Simulation summary

formula	space group	theory	remark	result
Cs$_2$SnPbSe$_6$	No. 1	HSE06	doubtful: it relaxed to a cell whose proportions differ from the given one's by over 8%	mean electron mass 0.76 electron masses
U$_2$Cu$_2$In	No. 127	PBEsol	not the ground state	density of states within about 0.2 eV of the Fermi level 2.118 states/eV per atom; spin polarisation near the Fermi level 60.60 %; elastic constant C11 77.20 GPa; elastic constant C12 163.4 GPa; elastic constant C13 74.67 GPa; elastic constant C33 175.0 GPa